## CaIn2SiGe (C2/m)
PET-MAD-S 1.6 (machine-learned potential) results
volume: 24.9 Å³/atom